First-principles data

KN3 [No. 166]; WC; formation energy -0.3 eV/atom [measured: KN3 (I4/mcm): formation enthalpy -0.00363 eV/atom (298 K)]
Lu3CuAg2O6 [No. 12]; HSE06; formation energy -2.4 eV/atom
beta-CuAlO2; HSE06; formation energy -2.0 eV/atom
Nb3Ni [No. 223]; PET-OMat-S (machine-learned potential); formation energy -0.1 eV/atom
HgAt [No. 216]; r2SCAN; formation energy -0.1 eV/atom
BaAl2AgSi [I4mm]; WC; formation energy -0.4 eV/atom
Rb2PbAs2 [No. 72]; PBEsol; formation energy -0.2 eV/atom
MnCo2Zn4 [R-3m]; HSE06 (remark: doubtful); formation energy -0.1 eV/atom